Simulation summary

Within r2SCAN+rVV10, AgSb in Cmcm is found to have a Re ε$_{r}$ at 633 nm wavelength of -8.0 and an imaginary dielectric function ε$_{2}$(633 nm) of 16.